Simulation summary

According to BEEF-vdW on rev-vdW-DF2 geometries, an ordered monolayer of the carboxylic acid C7H6O2 (R-COOH → RCOO* + ½ H2, R = phenyl) on bare WC(0001), ending in W (3.42 molecules per square nanometre, with 1 in the computational cell) (remark: this kind of calculation missed its lab check; such changes were mostly too negative) has a change in work function on coating of -1.57 eV.